Calculated properties

## Si(100)-(2×1), with one F on each dimer atom, etch step Cl2(g) → Cl (on a further Si and a further Si) + Cl (on the site's own Si), with the surface's Si-Si parted (the first reaction of Cl2 near the Si-Si back bond of (*Si)2SiF2; once the site has reacted with 1 F2), 1.18 nm² cell
transition-state theory on HSE06-D3(BJ)//r2SCAN+rVV10 results
remark: r2SCAN+rVV10 missed its lab check on barriers; a lower path may exist; another bond may react more easily
log10 of the rate of crossing the barrier in s⁻¹ (from the gas at 1 Torr, per free site, 25 °C): -4.9
log10 of the rate of crossing the barrier in s⁻¹ (from the gas at 1 Torr, per free site, 250 °C): -1.9
log10 of the rate of crossing the barrier in s⁻¹ (from the gas at 1 Torr, per free site, 600 °C): -0.2
log10 of the rate constant of crossing the barrier in s⁻¹ (from the adsorbed state, 25 °C): 1.8
log10 of the rate constant of crossing the barrier in s⁻¹ (from the adsorbed state, 250 °C): 6.0

## a shorted capacitor of polar (Pca21) HfO2 (001) between Ti-ended TiN(111) electrodes, 8 cation planes thick, rock-salt TiN strained to fit the film, abrupt single-domain model, polarization counted from cubic fluorite, with 1/2 O added for each outermost cation at its top interface, polarized away from the top interface, at the interface that the polarization points away from
r2SCAN+rVV10 results
remark: not checked against measurements
distance from the film's outermost cations to the electrode's first plane: 2.84 Å
buckling of the electrode's first plane: 0.14 Å
Bader charge of the nearer half of the electrode: 9.07 e/nm²
mean Bader charge of the film's outermost O: -1.40 e
greatest height of the film's O beyond its outermost cations: 1.66 Å

## reaction MoCp2Cl2* + O* → Mo(cyclo[CCHCHCHCH])CpCl2* + OH* on Mo(110) precovered with 9.1 O per nm², slab cell with a surface area of 1.75 nm²
harmonic transition-state theory on rev-vdW-DF2 results
remark: this method missed its lab check on clean surfaces' barriers; the barrier may be far too high, as the path may not begin at the reactant's lowest pose; may be too fast, as any rise to the separated fragments isn't counted
log10 of the forward rate constant in s⁻¹ (200 °C, per site at unit coverages): -2.1
log10 of the forward rate constant in s⁻¹ (300 °C, per site at unit coverages): 0.6
log10 of the forward rate constant in s⁻¹ (400 °C, per site at unit coverages): 2.5

## reaction Ir(EtCp)(cod)* → Ir(cyclo[CCH2CH2CHCHCH2CH2CH])(EtCp)* + H* on Ir(111), cod: 1,5-cyclooctadiene
harmonic transition-state theory on optB88-vdW//rev-vdW-DF2 results
remark: the same calculation in rev-vdW-DF2 missed its lab check on barriers; an adsorbate's ring lies on the surface, and has nearly left its metal
log10 of the backward rate constant in s⁻¹ (300 °C, per site at unit coverages): -11.2